Simulation summary

At the r²SCAN+rVV10//rev-vdW-DF2 level, the sublimation Hf2(NMe2)8(s) → Hf2(NMe2)8(g) (molecular crystal, sp. gr. C2/c, Z(primitive) = 2) (remark: the same calculation in rev-vdW-DF2 missed its lab check on differences between like compounds) shows a static energy of sublimation ΔE_sub, phonons and molecular vibrations excluded of 155.1 kJ mol⁻¹ and a solid-to-gas enthalpy change at 298 K of 152.2 kJ mol⁻¹. According to r²SCAN+rVV10//rev-vdW-DF2, the sublimation Ir4F20(s) → Ir4F20(g) (molecular crystal, space group P21/c, 2 formula units per primitive cell, hypothetical packing copied from the Rh analogue) (remark: the same calculation in rev-vdW-DF2 missed its lab check on differences between like compounds) has a static energy of sublimation ΔE_sub, phonons and molecular vibrations excluded of 161.3 kJ mol⁻¹ and a solid-to-gas enthalpy change at 298 K of 156.4 kJ mol⁻¹. At the r²SCAN-D4//rev-vdW-DF2 level, solid Ta(NtBu)(NMe2)3 (molecular crystal, space group R-3, 2 formula units per primitive cell, hypothetical packing copied from the Nb analogue, an ordered model of a disordered crystal) (remark: the same calculation in rev-vdW-DF2 missed its lab check on differences between like compounds) shows a static energy of sublimation ΔE_sub, phonons and molecular vibrations excluded of 91.5 kJ mol⁻¹, a solid-to-gas enthalpy change at 298 K of 86.8 kJ mol⁻¹ and a D4 dispersion correction to the static sublimation energy of 57.9 kJ mol⁻¹. According to r²SCAN-D4//rev-vdW-DF2, the sublimation reaction 2 ZrF4(s) → Zr2F8(g) (framework structure, space group P42/m, 8 formula units per primitive cell) (remark: the same calculation in rev-vdW-DF2 missed its lab check on differences between like compounds) has a static energy of sublimation ΔE_sub, phonons and molecular vibrations excluded of 375.7 kJ mol⁻¹ and a solid-to-gas enthalpy change at 298 K of 371.7 kJ mol⁻¹.